Task: estimate the HSE06 result for a Si dangling bond (backed by three Si) near the interface of HfSiO4 on Si(001) (0.6 Å into the Si from interface 1, the upper (001) face of Si against HfSiO4, total charge 0, reaction: among the atoms of Si• + HCl, a step that breaks Cl-H and forms Si-H) (remark: one path at one site in one model; not checked against measurements).
Answer: ΔEIS vs. DB⁰ + HCl(g) 0.73 eV